Computed values

Task: estimate the HSE06 result for Cs2PbUS4 [No. 10].
Answer: calculated minimum vertical gap between the valence and conduction bands 2.54 eV